Simulation summary

CdSnSeO6 in P312 | HLE16 | mean electronic relative permittivity 3.501 | long-wavelength refractive index (mean over directions) 1.871
intermetallic LaGa6Zn in P4/mmm | DFT-r2SCAN | density of states within about 0.2 eV of the Fermi level 0.309 states/eV per atom